With PET-OMat-S (machine-learned potential), we obtain for Ti4Pd3PtGe4 in P-43m a Voigt–Reuss–Hill shear modulus of 55.56 GPa, a Young's modulus E in the Hill approximation of 146.8 GPa, a frequency of the highest optical mode at Γ in the computed cell of 272.9 1/cm, a ΔE_mix vs. F-43m TiPtGe and F-43m TiPdGe of 0.929 meV/atom, a Poisson's ratio (Voigt–Reuss–Hill average) of 0.321 and a longitudinal wave speed c_L in a polycrystal of 5.206 km s⁻¹.